Calculated properties

Calculations on YAgPb (P-62m) with r²SCAN yield an abs. cross section per particle volume (small sphere in water, 400–700 nm) of 11 μm²/μm³ and an abs. cross section per particle volume (small sphere in water, 700–1350 nm) of 3.8 μm²/μm³. With r2SCAN+rVV10, we obtain for Ba2C2At (C2/c) an abs. cross section per particle volume (small sphere in water, 400–700 nm) of 12 μm²/μm³ and an abs. cross section per particle volume (small sphere in water, 700–1350 nm) of 19 μm²/μm³. Calculations on Ca5PdPt2 (I4/mcm) with r²SCAN yield an abs. cross section per particle volume (small sphere in water, 400–700 nm) of 29 μm²/μm³ and an abs. cross section per particle volume (small sphere in water, 700–1350 nm) of 7.9 μm²/μm³. Calculations on ScOs3B4 (Cmcm) with r²SCAN yield an abs. cross section per particle volume (small sphere in water, 400–700 nm) of 6.6 μm²/μm³ and an abs. cross section per particle volume (small sphere in water, 700–1350 nm) of 2.1 μm²/μm³. Calculations on SrPd2GaAl (P4/nmm) with r²SCAN yield an abs. cross section per particle volume (small sphere in water, 400–700 nm) of 36 μm²/μm³ and an abs. cross section per particle volume (small sphere in water, 700–1350 nm) of 3.9 μm²/μm³. With r²SCAN, we obtain for SrNi2Ir (Pmmn) an abs. cross section per particle volume (small sphere in water, 400–700 nm) of 14 μm²/μm³ and an abs. cross section per particle volume (small sphere in water, 700–1350 nm) of 3.8 μm²/μm³. Calculations on La2Pt3Zn2 (Cmcm) with r²SCAN yield an abs. cross section per particle volume (small sphere in water, 400–700 nm) of 16 μm²/μm³ and an abs. cross section per particle volume (small sphere in water, 700–1350 nm) of 4.8 μm²/μm³. Calculations on Hf3PtCu2 (P-3m1) with r²SCAN yield an abs. cross section per particle volume (small sphere in water, 400–700 nm) of 24 μm²/μm³ and an abs. cross section per particle volume (small sphere in water, 700–1350 nm) of 5.1 μm²/μm³. With r²SCAN, we obtain for Y3Rh2Ge4 (C2/m) an abs. cross section per particle volume (small sphere in water, 400–700 nm) of 15 μm²/μm³ and an abs. cross section per particle volume (small sphere in water, 700–1350 nm) of 6.2 μm²/μm³. With r²SCAN, we obtain for Nb2RuAu (P4/mmm) an abs. cross section per particle volume (small sphere in water, 400–700 nm) of 11 μm²/μm³ and an abs. cross section per particle volume (small sphere in water, 700–1350 nm) of 4.0 μm²/μm³. Calculations on CuZnS2 (R3m) with r²SCAN yield an abs. cross section per particle volume (small sphere in water, 400–700 nm) of 8.6 μm²/μm³ and an abs. cross section per particle volume (small sphere in water, 700–1350 nm) of 40 μm²/μm³. With r²SCAN, we obtain for Zr10Sn3Sb3 (P-62m) an abs. cross section per particle volume (small sphere in water, 400–700 nm) of 16 μm²/μm³ and an abs. cross section per particle volume (small sphere in water, 700–1350 nm) of 5.2 μm²/μm³.